Task: estimate the HSE06-D3(BJ) on r2SCAN+rVV10 geometries result for one H2 molecule on free-standing monolayer h-BN with a four-atom hole (one N and its three neighbours) whose 6 rim atoms are replaced by O (at the transition state for passing through).
Answer: computed Eg at Γ (68-atom periodic sheet) 5.86 eV